Calculations on Bi substituting for As in Sr2As (space group I4/mmm) (1 in 10) with MS1 (remark: doubtful: it includes the strain energy of another functional's geometry) yield a substitution energy of 0.52 eV.
Calculations on P at the O position (site 5 of 5) in antiferroelectric PbZrO$_{3}$ (substitution level 1/24) with HISS (remark: doubtful) yield a calculated widest gap near the Fermi level of 1.288 eV.
Calculations on intermetallic CrCuAl (space group P4/nmm) with HSE (remark: doubtful: it includes the strain energy of another functional's geometry) yield an energy of formation of 0.15 eV per atom.
With PET-MAD-S 1.6 (machine-learned potential), we obtain for TlHfSe$_{2}$Cl (space group P2$_{1}$/m) an energy of formation of -1.42 eV per atom.
Calculations on the (001) surface of NiAuSn4 (space group P21/c) (13.2 Å film) with GGA-PBEsol (remark: doubtful) yield a density of states within about 0.2 eV of the Fermi level of 0.554 states/eV per atom.
Calculations on RaRhF$_{6}$ (radium rhodium fluoride) (space group R-3m) with r²SCAN yield an energy of formation of -2.72 eV per atom.
Calculations on intermetallic Fe$_{2}$Ir(110) surface (space group C2/m) (film thickness 7.9 Å) with PBEsol+DMFT yield a largest lasting moment of a d shell in the paramagnet of 2.799 μB and a largest instantaneous moment of a d shell of 2.954 μB.
With HSE06+D3(BJ), we obtain for a sheet of SnTe$_{2}$ (tin telluride) (space group R-3m) (1-layer) a calculated band gap of 0.00 eV.